First-principles data

When a sheet of Sb2STe2 (R-3m) (1 layer) is calculated with HSE06+D3, the calculated smallest valence-to-conduction band gap at the same k-point is 1.346 eV and the direction-averaged hole mass mh (harmonic mean) is 0.243 mₑ.

When Cr_Cu in H2CuSe2O6 (P21/c) (1 of 4 replaced) is calculated with PBEsol (remark: not the ground state; doubtful), the calculated largest energy gap near the Fermi level is 0.571 eV.

When TaNb2Mo2Si10 (Fmmm) is calculated with r²SCAN, the N(E) within ~0.4 eV of EF is 0.269 states/eV per atom.

We ran HSE06 on the (001) surface of HfTiCu (P4/nmm) (10.6 Å film) and found that its calculated band-gap energy is 0.00 eV.

We ran PBEsol on a (100)-oriented ordered In0.8Ga0.2N surface (Imm2) (slab thickness = 3.4 Å) and found that its surface energy per unit area is 1.22 J/m2.

When a (11-20)-oriented BaThSb2 surface (R-3m) (slab thickness = 9.2 Å) is calculated with HISS, the calculated band-gap energy is 0.95 eV.

When LaCuAuGe2 (I-4m2) is calculated with HSE06, the N(E) within ~0.2 eV of EF is 0.216 states/eV per atom.

When a (010)-oriented BaSr2Ga2Si2 surface (Immm) (slab thickness = 12.1 Å) is calculated with HSE06, the calculated band-gap energy is 0.00 eV.

When Ni_Co in V2Mn3CoSi2 (R3m) (1 of 4 replaced) is calculated with PBEsol, the substitutional energy is 0.51 eV.

When the (11-20) surface of In3AlAs2Sb2 (P3m1) (4.4 Å film) is calculated with LDA, the IP is 5.38 eV.

We ran r²SCAN on CaCu3Sn4O12 (Im-3) and found that its a-axis lattice constant is 7.664 angstrom.

When MgTm (Pm-3m) is measured, a = 3.744 Å (CsCl type, 298 K). When MgTm (Pm-3m) is calculated with PBEsol, the a-axis lattice constant is 3.806 angstrom, the D_calc is 5.822 g/cc, the mean nearest-neighbour distance is 3.296 angstrom and the min. internuclear distance is 3.296 angstrom.

When a neutral Sn-on-Ge antisite (site 10 of 10) in SnGe5 (Cm) (36-atom cell, Ge-rich) is calculated with r²SCAN, the defect formation enthalpy ΔHf is -0.21 eV.

When Ag2GeS2Te (Imm2) is calculated with PBEsol, the bulk modulus K is 59 GPa.

We ran HSE03 on Pd substituting for Rh in WRh3 (P63/mmc) (1 in 18) (remark: doubtful: the average over energy may be far from the value at the Fermi level itself, and can even change the other way) and found that its N(E) within ~0.4 eV of EF is 0.597 states/eV per atom.

When a (100)-oriented Ti2Co3Al surface (Cmmm) (slab thickness = 8.2 Å) is calculated with PBEsol, the work function Φ is 4.61 eV.

When neutral V_Bi in Y3As2Bi (P-3m1) (cell size N_atoms = 24) is calculated with PBEsol, the N(E) within ~0.4 eV of EF is 0.353 states/eV per atom.

We ran PBEsol on Y6PtZn5 (Cmmm) and found that its cell volume per atom is 21.5 Å^3/atom.

We ran PBEsol on neutral Ti_Bi in Ti4BiN2S (P-6m2) (cell size N_atoms = 32) and found that its N(E) within ~0.4 eV of EF is 0.569 states/eV per atom.

When a (11-20)-oriented BeHgS2 surface (R3m) (slab thickness = 3.7 Å) is calculated with PBEsol, the IP is 6.34 eV.

When La8PtAu2 (C2/m) is calculated with r²SCAN, the a-axis lattice constant is 19.35 angstrom, the lattice constant b is 5.261 angstrom, the unit cell dimension c is 7.055 angstrom, the D_calc is 8.317 g/cc, the mean nearest-neighbour distance is 3.053 angstrom and the conventional-cell β is 109.0 deg.

We ran r2SCAN+rVV10 on Co4V2SiGe3 (Amm2) (remark: doubtful: it includes the strain energy of another functional's geometry) and found that its E_f is -0.03 eV per atom.

We ran BEEF-vdW on neutral Mg_i in Mg5Y3 (Cmmm) (32-atom host supercell, Y-rich regime) (remark: doubtful: it includes the strain energy of another functional's geometry) and found that its defect formation enthalpy ΔHf is 1.62 eV.

We ran HSE06 on Hf4NbC2N3 (Cm) and found that its N(E) within ~0.4 eV of EF is 0.224 states/eV per atom.

We ran MS0 on BaSr2IrO6 (C2/m) (remark: doubtful: it includes the strain energy of another functional's geometry) and found that its formation energy referenced to the C2/m phases of Ba3IrO6 and Sr3IrO6 is 89.74 meV/atom.

We ran HSE06 on xenotime-type ScAsO4 and found that its calculated largest energy gap near the Fermi level is 5.848 eV and its calculated electronic gap between occupied and empty levels is 5.848 eV.

We ran PBEsol on a (100)-oriented LaMnSi surface (P4/nmm) (slab thickness = 6.0 Å) and found that its N(E) within ~0.2 eV of EF is 0.968 states/eV per atom, its spin polarisation in the vicinity of the Fermi level is 3.43 % and its maximum local spin moment is 1.796 Bohr magnetons.

When Ag substituting for Pt in LaPtPdIn (P-6m2) (1 in 8) is calculated with r²SCAN, the substitutional energy is 1.27 eV.

We ran LDA on MgCd2Zn2S5 (Imm2) and found that its calculated band-gap energy is 1.63 eV.

When a (001) surface slab of ReTe2 (film thickness ~13 Å) is calculated with PBEsol, the work function Φ is 4.62 eV.

We ran r²SCAN on Al substituting for Zn in NiZnAs (F-43m) (1 in 8) and found that its substitutional energy is -0.80 eV.

We ran r²SCAN on a (0001)-oriented Ba3Sr3Ca surface (P63/m) (slab thickness = 3.4 Å) and found that its mean nearest-neighbour distance is 4.265 angstrom, its z_max − z_min of the slab's atomic positions is 0.000 angstrom and its min. internuclear distance is 4.255 angstrom.